Calculated properties

When the Ti$_{2}$GaN(0001)/TaB$_{2}$(10$\bar{1}$1) interface is calculated with r²SCAN+rVV10, the ideal work of separation is 4.88 J m-2, the closest atomic contact across the interface is 2.23 Å and the work function of Ti$_{2}$GaN minus that of TaB$_{2}$ is 0.345 eV.